At the r²SCAN level, Ba2AlNbO6 [Fm-3m] (ε_[111] = +2.4%, uniaxial) shows a ΔE vs. the undeformed cell of 7.141 meV/atom and a uniaxial stress (+ tensile, − compressive) of 7.438 GPa.

At the HSE level, BaCaH2O2At2 [Cm] shows an avg. distance from Ca to its 3 NNs of 2.353 Å and an avg. distance from Ba to its 3 NNs of 2.622 Å.